Simulation summary

orthorhombic Pb2Y (Cmcm), biaxially strained by -1.5% in the (100) plane
functional: GGA-PBEsol
lowest optical phonon at the zone centre (negative if imaginary): 37.82 cm⁻¹

tetragonal CuLi3Cl4 (I-42m)
functional: GGA-PBEsol
static dielectric constant: 5

trigonal Zn5CdS4Se2 (P3m1), +3.38% shear, axes [11-20] and [1-100]
functional: GGA-PBEsol
remark: without LO-TO splitting
highest zone-center phonon frequency: 332 cm-1

γ-AlTi, -1% strain applied along the [001] axis
functional: r²SCAN
lowest optical phonon at the zone centre (negative if imaginary): 283.6 cm⁻¹